Calculations on Lu2Ni2Al in Immm, orthorhombic with DFT (r2SCAN) (remark: not checked against measurements) yield a share of the projected density of states at the Fermi level (Al s orbitals) of 1 % and a share of the projected density of states at the Fermi level (Al p orbitals) of 22 %.